First-principles data

[r2SCAN+rVV10] free-standing (100) slab of monoclinic (P21/c) Hf₀.₅Zr₀.₅O₂ with 7 cation layers, Hf and Zr in alternate planes, bare (remark: not checked against measurements): ECoN in cation layer 1 (numbered from the side with the higher vacuum level) = 5.2, ECoN in cation layer 2 (numbered from the side with the higher vacuum level) = 6.7, ECoN in cation layer 3 (numbered from the side with the higher vacuum level) = 6.8, ECoN in cation layer 4 (numbered from the side with the higher vacuum level) = 6.8, ECoN in cation layer 5 (numbered from the side with the higher vacuum level) = 6.8, ECoN in cation layer 6 (numbered from the side with the higher vacuum level) = 6.8
[r2SCAN+rVV10] slab model of the orthorhombic Pca21 ZrO₂ (011) surface (free-standing, 4 cation layers), polar axis c, with 1 × (OH⁻ added on the positive face and H⁺ added on the negative face) per 38 Å² cell (remark: not checked against measurements): ECN of cation layer 1 from the P+ surface = 5.6, ECN of cation layer 2 from the P+ surface = 6.4, ECN of cation layer 3 from the P+ surface = 6.6, ECN of cation layer 4 from the P+ surface = 5.2